Computed values

HSE12 predicts that the (101̄0) MgPb₂Se₃ surface [P3̄m1] (thickness t = 3.6 Å) has a calculated band gap of 1.76 eV.
r²SCAN-L predicts that a neutral vacancy on the Al sublattice (V_Al) (site 2 of 4) in Ca₃LaAl₈ [R3m] (48-atom cell, chemical potentials of the pure elements) (remark: doubtful: it includes the strain energy of another functional's geometry) has a formation energy of 1.40 eV.
HSE06 gives Cs2GeCl3Br [Fmm2] a lattice constant a of 7.522 Å, a lattice constant b of 7.521 Å, a lattice constant c of 17.84 Å, a density of 3.453 g/cm³, a mean distance to the nearest neighbour of 2.946 Å and a mean distance from Cs to its 9 nearest neighbours of 3.703 Å.
HSE06 gives Ni3Au2CuSn6 [P-31m] a density of states within about 0.4 eV of the Fermi level of 0.334 states/eV per atom.
HSE06 predicts that a (0001) surface slab of Mn₃Fe (~12 Å slab cut parallel to {0001} of the hexagonal parent structure, with Ni occupying the outermost Fe sites) has a work function of 4.63 eV.
r²SCAN-L predicts that Fe₈S₄Te₃Se [I4mm] (remark: doubtful: it includes the strain energy of another functional's geometry) has an energy of mixing from Fe2SSe and Fe2STe in the P4mm structure of 0.456 meV/atom.
HISS predicts that KFeAgF₆ [C2] has a calculated widest gap near the Fermi level of 4.232 eV, a calculated gap between filled and empty levels of 4.232 eV and a largest spin moment on one atom of 4.262 μB.
HSE06 gives the (111) Y₂Ni₆B surface [Fm3̄m] (thickness t = 17.8 Å) a work function of 3.78 eV.
HSE06 gives Mg₆S₅Te [C222] a calculated band gap of 3.48 eV.
r²SCAN+rVV10 gives the (001) Ba₂AgO₄ surface [I4/mmm] (thickness t = 6.4 Å) (remark: doubtful: it includes the strain energy of another functional's geometry) a surface energy of 0.65 J/m².
r2SCAN predicts that Ti₅Ge₃N [P6₃/mcm] has a density of states within about 0.4 eV of the Fermi level of 0.547 states/eV per atom.
PBEsol predicts that the (001) Ta₁₀Nb surface [C2/m] (thickness t = 14.2 Å) has a surface energy of 2.91 J/m².